* ordered CsI₂.₅Cl₀.₅ (R3̄m, no. 166): r2SCAN static dielectric constant 10.1